DFT results

| crystal | symmetry | system | method | remark | Fermi contact hyperfine parameter a of ¹¹⁵In [MHz] | ¹¹⁵In dipolar hyperfine coupling T (A∥ = A<sub>iso</sub> + 2T) [MHz] |
|---|---|---|---|---|---|---|
| bixbyite In<sub>2</sub>O<sub>3</sub> | - | N dopant on an O site, charge +3, spin 1, about C1 symmetry, nucleus: In with 5 O at 2.09 to 2.17 Å, 2.58 Å from the atom with the most spin | DD-PBE0 on HSE06 geometries | the isotropic part lacks core polarization | -30.9 | 4.64 |
| InGaZnO<sub>4</sub> | P2/m | O-Hf pair (O<sub>i</sub>–Hf<sub>In</sub>), Ga and Zn ordered in rows, charge 0, spin 1/2, on the In site with 6 O at a mean 2.19 Å, about Cs symmetry, nucleus: In with 6 O at 2.13 to 2.28 Å, 3.04 Å from the atom with the most spin, mean of 2 alike | PBEsol on HSE06 geometries | this charge is never the stable one; the isotropic part lacks core polarization | -11.6 | -0.22 |
| diamond cubic Si | Fd-3m | Zn-In pair (Zn<sub>Si</sub>–In<sub>Si</sub>), charge 0, spin 1/2, about Cs symmetry, nucleus: In with 3 Si at 2.52 to 2.54 Å and 1 Zn at 2.89 Å, part of the defect, 3.94 Å from the atom with the most spin | DD-PBE0 on HSE06 geometries | the cell is far too small for this state; the isotropic part lacks core polarization | -51.9 | 17.9 |